Computed values

r2SCAN+rVV10 predicts that a (001) slab of La₂AlSb₄ (P4̄m2) (a half layer of Al termination above Sb) has an outer atoms move out from slab middle (Al) of -0.08 Å. DFT-r2SCAN predicts that a (100) slab of Ho₃Pt (Pnma) (Ho termination above Pt) has an outer atoms move out from slab middle (Ho) of -0.24 Å.